Q: What does rVV10 give for C6H7FO3 in P1 (at 4 GPa)?
A: The hole mass (harmonic mean over directions) is 4.549 m_e.